Computed values

We ran rev-vdW-DF2 on TaBr₅ adsorbed on Ta-precovered (17.9 nm⁻²) Al-terminated Al₃Ta(110) (1.4 nm² cell) (remark: an adsorbed state may be short-lived; it may split as it lands) and found that its shortest bond from adsorbate Ta to surface Ta is 2.76 Å, its shortest bond from adsorbate Br to surface Ta is 2.58 Å and its longest Ta-Br bond length within the adsorbate is 2.79 Å.